Simulation summary

Compound, Symmetry, Method, Remark, E_form [eV/atom], measured
V2Ni3Pd, Pmm2, DFT-PBEsol, -, -0.25, -
tetragonal iron diphosphide, "I4/mcm, tetragonal", TM, -, -0.21, "FeP2 (Pnnm): formation enthalpy -42 kcal/mol, or -0.607 eV/atom (298 K)"
trigonal ordered RbLaS0.5Se1.5, "P3m1, trigonal", vdW-DF-cx, -, -1.98, -
BaSrCaTeO6, Cm, DFT-r2SCAN, -, -2.61, -
Hg2CuSbS4, I-42m, DFT-PBEsol, -, -0.15, -
AuInTe4, C2/m, DFT (LDA), doubtful: it includes the strain energy of another functional's geometry, -0.13, -
orthorhombic ordered Cd0.8Hg0.2Se0.4Te0.6, "Imm2, orthorhombic", AM05, -, -0.40, -
Ca4Ir2PdPtZn2, Cm, optB88-vdW, doubtful: it includes the strain energy of another functional's geometry, -0.72, -
tetragonal SrBe2PAs, "I4mm, tetragonal", SevenNet-0 (machine-learned potential), -, -0.69, -
tetragonal Ba2LuAgO4 (barium lutetium silver oxide), "P4/mmm, tetragonal", DFT-r2SCAN, -, -2.69, -
hexagonal YPtGe (yttrium platinum germanide), "P63mc, hexagonal", DFT (LDA), -, -1.13, -
hexagonal HfZr2RuN4 (hafnium zirconium ruthenium nitride), "P-6m2, hexagonal", PET-MAD-S 1.6 (machine-learned potential), -, -1.16, -